compound	space group	theory	shear modulus [GPa]	Young's modulus [GPa]
YC7	C2/m	DFT-r2SCAN	91	224
InSn4Sb7	P-3m1	r2SCAN+rVV10	32	81
Li9Al10O19	R3	DFT-r2SCAN	93	229
ordered RuSe1.5S0.5	R-3	r2SCAN+rVV10	108	266
Be2GeO4	P21/c	DFT-r2SCAN	77	191
CaCdO2	R-3m	DFT-r2SCAN	60	156
TlCdAsSe3	Pmn21	DFT-r2SCAN	8	21
NbRuB2	Pmc21	DFT-PBEsol	115	303
RuC	F-43m	DFT-r2SCAN	75	206
RuRhAl4	P4/mmm	DFT-r2SCAN	100	253
KZnCrO4F	Pna21	DFT-r2SCAN	24	62
Y2Ag6O2Br7Cl	P4mm	DFT-r2SCAN	14	38